Calculated properties

low-density a-InGaZnO4 (ρ = 5.53 g/cm³), O atom (of those within 4 Å) whose 1s level changes most at an O vacancy holding one H (charge -1; with two electrons trapped on metals) | LAK ΔSCF on r²SCAN geometries (remark: not checked against measurements; a learned potential made the glass; some sites may ionize in a larger cell; some sites aren't minima in HSE06; some sites include a lasting rearrangement of the glass; most sites are probably less stable than at charge +1) | scatter (1σ) of the core-level O 1s binding-energy shift (over 24 sites): 0.59 eV
amorphous In-Ga-Zn-O (In:Ga:Zn = 1:3:6), Zn atom (bonded to 5 O; 3.78 Å from the defect) at an O vacancy holding two H (charge +2; as one H on metal and a hydroxyl; the missing O was bonded to 1 In, 1 Ga and 2 Zn; nearest metals Ga at 1.9 Å, Zn at 2.0 Å, Zn at 2.2 Å, In at 3.1 Å and Ga at 3.5 Å) | r2SCAN (remark: such values missed their lab check; a learned potential made the glass) | quadrupole coupling C_Q of ⁶⁷Zn: 9.1 MHz | field-gradient asymmetry η: 0.76
Cl at the Σ11 (113)[1-10] symmetric tilt grain boundary in fcc Ir, substituting for Ir, 1.17 solute atoms per nm² | PBEsol + Landauer transport (remark: the same calculation in r2SCAN missed its lab check on pure metals' clean boundaries; may not be converged) | specific resistance added to the clean boundary's: 0.064 fΩ m² | specific resistance: 0.343 fΩ m² | mean electron reflection probability: 41.3 % | Landauer conductance per area: 1.204 ×10¹⁵ S/m²
bare copper(111), reaction AlMe3 → AlMe2* + Me* (AlMe3 = trimethylaluminium) at a full inhibitor layer of acetic acid (bound by AcOH → C2H3O2* + ½ H2; 6.7 per nm²), supercell area of 1.48 nm² | optB88-vdW//r²SCAN+rVV10 (remark: not checked against measurements; from a constrained structure, not a true saddle; the inhibitors move aside, over an unknown barrier) | transition-state energy (relative to the separated reactants): 0.10 eV | activation barrier (from the adsorbed state): 0.58 eV | shift of the transition-state energy by the inhibitor (inhibited less uninhibited surface, each at its best site): 0.65 eV
La-doped wurtzite AlN with La on 16.7% of cation sites, (0001) film with ε_xx = ε_yy = 0% in the film plane, one Al40La8N48 SQS supercell, all dipoles reversed together via the layered hexagonal structure | HSE06 on r²SCAN+rVV10 geometries | calculated band gap (at the transition state): 2.9 eV
the gas-phase dissociative electron attachment e⁻ + Ga(acac)3 → Ga(acac)2 + acac⁻, acac: acetylacetonato | r²SCAN-D4//ωB97X-D3(BJ) (remark: not checked against measurements) | thermochemical threshold energy at 0 K: 1.32 eV
Si (Fd-3m), interstitial Mg at the Frank partial of interstitial type, Burgers vector 1/3⟨111⟩, line along ⟨110⟩, fault plane (111), core structure: 5/7 ring, with every atom fourfold, one defect per 15.4 Å of line | dielectric-dependent r²SCAN hybrid on r²SCAN geometries (remark: the same calculation in r2SCAN missed its lab check) | binding energy to the dislocation (positive if they attract, Fermi level at mid-gap, charge 0 at the core and +2 in the bulk): 0.82 eV
nickel monoaluminide (NiAl) (No. 221), O interstitial (O_i), H2O/H2 atmosphere at 1 bar per gas, in the absence of compound formation | RPBE on rescaled r²SCAN geometries (remark: not checked against measurements) | log10 of the solubility in O atoms per host atom (100 °C): -27.5 | log10 of the solubility in O atoms per host atom (400 °C): -15.5 | log10 of the solubility in O atoms per host atom (800 °C): -9.8
fluorinated monoclinic HfO2(-111) with a surface F density of 18.3 × 10¹⁴ cm⁻², C atom (bonded to H and 2 C; one of 5 alike) of intact adsorbed aniline, adsorption density 0.76 nm⁻² | PBEsol ΔSCF on r²SCAN+rVV10 geometries (remark: not checked against measurements; the surface is metastable, as it has a lower form; a bond of the surface opens) | core-level C 1s binding-energy shift (relative to C bonded to H and 2 C in gaseous aniline, 1.39 and 1.40 Å from its heavy neighbours): 0.80 eV
bare tungsten(110), WCl5 adsorbed on a full inhibitor layer of butanethiol (bound by BuSH → C4H9* + S* + ½ H2; 2.7 per nm²), less one molecule per cell,, 1.48 nm² supercell, gas pressure 10 Pa | transition-state theory on optB88-vdW//r²SCAN+rVV10 (remark: not checked against measurements; with estimated vibrations) | log10 of the equilibrium fractional coverage by the intact molecule, ignoring reactions (400 °C): 0.0
beta-trisilicon tetranitride (No. 176), Mg–C complex (Mg_Si–C_Si), charge 0, atom: N with 1 C at 1.32 Å, 1 Si at 1.73 Å and 1 Mg at 2.00 Å, 1.3 Å from the defect | PBEsol ΔSCF on r²SCAN geometries (remark: such values missed their lab check) | core-level N 1s binding-energy shift (relative to the same site in the perfect crystal): -0.19 eV | core-level N 1s binding-energy shift (relative to the mean over N's sites in the perfect crystal): -0.09 eV
Ru(0001), with a quarter layer of O in hcp hollows (2×2), C atom (in C3H7ClSi; bonded to 3 H and C) of reacted Si(nPr)Cl3 (split into C3H7ClSi (on O and Ru) and 2 × Cl (on Ru)), coverage 0.99 per nm² | PBEsol ΔSCF on r²SCAN+rVV10 geometries (remark: its lab check passed, but had no case like this; other products may be lower; the hole is probably overscreened in this small cell; a charge-transfer final state, so the main line may lie higher) | core-level C 1s binding energy (from the Fermi level, calibrated to one measured line): 284.74 eV
the gas-phase reaction HfCp2(OtBu)2 → HfCp2(OtBu) + OtBu | PBE0-D3(BJ) (remark: not checked against measurements) | bond dissociation enthalpy at 298 K: 401.8 kJ/mol | reaction entropy at 298 K and 1 bar: 205 J/(mol K)
oxygen interstitial (O_i) in amorphous In-Zn oxide with In:Zn = 1:1, at a site where it rests at charge 0 as a peroxide ion, with O bonded to Zn at 2.08 Å, In at 2.18 Å, and O bonded to Zn at 1.96 Å, In at 2.19 Å, Zn at 2.36 Å | HISS (remark: a learned potential made the glass; not checked against measurements, and a related check on crystals missed; a single hole may be bound too weakly; one site in one model) | transition level below conduction band (0/-1): 0.30 eV | transition level below conduction band (-1/-2): 1.70 eV | transition level above valence band (0/-1): 2.67 eV | transition level above valence band (-1/-2): 1.27 eV
wurtzite Al0.75Sc0.25N with Zn on 12.5% of the cation sites and compensating vacancies on 4.17% of the N sites, stress-free, one quasi-random Al30Sc12Zn6N46 cell, single domain | r2SCAN (remark: the same calculation in r2SCAN+rVV10 missed its lab check) | piezoelectric constant d33: 17.3 pm/V | piezoelectric constant d31: -6.1 pm/V | piezoelectric constant d15: -2.5 pm/V | piezoelectric constant d33,f of a clamped film (along c): 10.67 pm/V
CH3CH2C adsorbed on Al-terminated γ-TiAl(110) | r²SCAN+rVV10//rev-vdW-DF2 (remark: the same calculation in rev-vdW-DF2 missed its lab check; the slab's lower magnetic state isn't used) | formation energy (against CH4(g) and H2(g)): 2.25 eV
gas-phase electron–LaOBr collision process yielding the LaO⁺ fragment ion, a neutral Br atom and 2 free electrons | PBE0-D3(BJ)//ωB97X-D3(BJ) (remark: not checked against measurements) | thermochemical threshold energy at 0 K: 9.58 eV
the gas-phase reaction PCl2(SH) → PCl2 + SH | r²SCAN-D4//PBE0-D3(BJ) (remark: not checked against measurements) | bond dissociation enthalpy at 298 K: 250.5 kJ/mol
aqueous [TiCl2(H2O)4]⁺, octahedral, doublet | B3LYP-D4/C-PCM with no outer waters | O-H bond length of the most positive H: 0.972 Å | zero-point energy: 264.2 kJ/mol | coordination number of Ti: 6
gas-phase DEA reaction PH2Cl + e⁻ → PH2 + Cl⁻ | CCSD(T)//ωB97X-D3(BJ) (remark: not checked against measurements) | thermochemical threshold energy at 0 K: -0.28 eV
gaseous Cd(OiPr)2 | PBE0-D3(BJ) | dipole moment: 1.52 D | HOMO energy: -7.17 eV | calculated HOMO-LUMO gap: 6.13 eV | zero-point energy: 510.4 kJ/mol | standard entropy at 298 K: 470 J/(mol K) | harmonic wavenumber of the strongest infrared band: 1193 cm-1
free pair of neutral rubidium and cadmium atoms, lowest-energy spin-unrestricted solution found | scalar-relativistic MP2 (remark: unlike r2SCAN's) | net number of unpaired spins (0.4 Å apart): 1 | net number of unpaired spins (0.5 Å apart): 1
hexagonal La2O3 (P-3m1), interstitial Pt | G₀W₀@r²SCAN + r²SCAN relaxation energies (remark: a lower state may be missing; spin-orbit coupling matters here, and is left out; less sure for a partly filled d or f shell; r2SCAN misplaces the host's 4f levels; the host's gap may be too narrow; not converged with the cell's size; not checked against measurements) | transition level above valence band (+2/0): 2.35 eV
P21/c monoclinic phase of Hf0.5Zr0.5O2 with Mn dopants at 9.38% of cation sites and charge-neutralizing O vacancies at 4.69% of sites, σ = 0, single SQS configuration, Zr15Hf14Mn3O61 | r²SCAN+rVV10 (remark: not checked against measurements) | Hill bulk modulus: 193 GPa | Hill shear modulus: 85 GPa